Simulation summary

- a-HfO2 with a surface OH coverage of 6.7 per nm², HfCl4 adsorbed on a full inhibitor layer of bis(dimethylamino)dimethylsilane (bound by SiMe2(NMe2)2 + H* → SiC4H12N* + C2H7N; 1.7 per nm²), less one molecule per cell,, 1.19 nm² supercell: r2SCAN+rVV10 (remark: not checked against measurements; one patch of a glass that a learned potential made) molecular adsorption energy (negative if bound) -2.15 eV
- SiF3CH3(ads) → CH3(ads) + SiF3(ads) on CoSi2(111) with Si termination: optB88-vdW//rev-vdW-DF2 (remark: not checked against measurements) reaction energy (each species adsorbed separately) -0.39 eV